{"formula": "N2 V3", "sg": "R3̄c", "case": "neutral N vacancy defect (Va_N)", "xc": "r2SCAN", "vacancy-induced change in total magnetic moment [μB]": 0.00}
{"formula": "K2NiF4-type Ca₂SiO₄", "sg": "I4/mmm", "case": "neutral O vacancy defect (Vac_O)", "xc": "r2SCAN", "vacancy-induced change in total magnetic moment [μB]": 0.00}
{"formula": "Al1 N3 Ta2", "sg": "P6₃/mmc", "case": "neutral N vacancy defect (Vac_N)", "xc": "r2SCAN", "vacancy-induced change in total magnetic moment [μB]": 0.00}
{"formula": "Ag3 Nb4 O12", "sg": "R3", "case": "neutral O vacancy defect (Vac_O)", "xc": "r2SCAN", "vacancy-induced change in total magnetic moment [μB]": -2.43}
{"formula": "Ca6 Sb2 Te3", "sg": "C2/m", "case": "neutral Te vacancy defect (Vac_Te)", "xc": "r²SCAN+rVV10", "vacancy-induced change in total magnetic moment [μB]": 0.00}
{"formula": "Hf2 Li2 Mg1 N4", "sg": "P3m1", "case": "neutral N vacancy defect (Vac_N)", "xc": "r2SCAN", "vacancy-induced change in total magnetic moment [μB]": 0.00}
{"formula": "Ca1 Co1 N1", "sg": "P4₂/mmc", "case": "neutral N vacancy defect (Vac_N)", "xc": "r2SCAN", "vacancy-induced change in total magnetic moment [μB]": 0.00}
{"formula": "Ti10Mo6N15", "sg": "P4/mmm", "case": "neutral N vacancy", "xc": "r2SCAN", "vacancy-induced change in total magnetic moment [μB]": 0.00}